{"formula": "ordered Nb0.8Ta0.2N", "sg": "P-6m2", "case": "-2% uniaxial deformation along [0001]", "xc": "DFT (PBEsol)", "lattice constant a [Å]": 2.943, "cell parameter along the c axis [Å]": 14.01, "ρ [g/cm³]": 9.835, "nearest-neighbor distance averaged over all atoms [Å]": 2.201, "shortest N nearest-neighbour distance [Å]": 2.200, "longest N bond length in the first coordination shell [Å]": 2.208}
{"formula": "GaAl2F9", "sg": "P-3m1", "xc": "DFT (PBE)", "lattice constant a [Å]": 5.232, "cell parameter along the c axis [Å]": 6.423, "ρ [g/cm³]": 3.213, "nearest-neighbor distance averaged over all atoms [Å]": 1.829}
{"formula": "Cd4SbB3O10", "sg": "Cm", "case": "-2% biaxial strain in the (010) plane", "xc": "DFT (PBE)", "lattice constant a [Å]": 7.873, "b-axis length [Å]": 16.48, "cell parameter along the c axis [Å]": 3.502, "ρ [g/cm³]": 5.675, "nearest-neighbor distance averaged over all atoms [Å]": 1.650, "shortest O nearest-neighbour distance [Å]": 1.379}
{"formula": "HfVN2", "sg": "P4/mmm", "case": "ferromagnetic", "xc": "DFT (PBEsol)", "lattice constant a [Å]": 3.060, "cell parameter along the c axis [Å]": 4.334, "ρ [g/cm³]": 10.53, "nearest-neighbor distance averaged over all atoms [Å]": 2.164}
{"formula": "ordered Zr0.5Ti0.5VN2", "sg": "P2/m", "case": "biaxial ε∥ = +1.2%, (001) plane", "xc": "r2SCAN meta-GGA", "remark": "doubtful", "lattice constant a [Å]": 5.241, "b-axis length [Å]": 3.076, "cell parameter along the c axis [Å]": 5.225, "ρ [g/cm³]": 6.235, "nearest-neighbor distance averaged over all atoms [Å]": 2.115, "shortest Zr nearest-neighbour distance [Å]": 2.205}
{"formula": "Ag12Sn3Sb", "sg": "Pmm2", "xc": "DFT (PBEsol)", "lattice constant a [Å]": 4.752, "b-axis length [Å]": 5.973, "cell parameter along the c axis [Å]": 10.29, "ρ [g/cm³]": 10.07, "nearest-neighbor distance averaged over all atoms [Å]": 2.918}
{"formula": "Sc2GaAlO6", "sg": "Cm", "case": "+1.5% uniaxial strain along [100]", "xc": "DFT (PBEsol)", "lattice constant a [Å]": 11.94, "b-axis length [Å]": 3.050, "cell parameter along the c axis [Å]": 6.335, "ρ [g/cm³]": 4.263, "nearest-neighbor distance averaged over all atoms [Å]": 1.925, "shortest Al nearest-neighbour distance [Å]": 1.913}
{"formula": "ordered Rb0.5Na0.5H", "sg": "P4/mmm", "xc": "r2SCAN meta-GGA", "lattice constant a [Å]": 3.927, "cell parameter along the c axis [Å]": 5.560, "ρ [g/cm³]": 2.139, "nearest-neighbor distance averaged over all atoms [Å]": 2.777}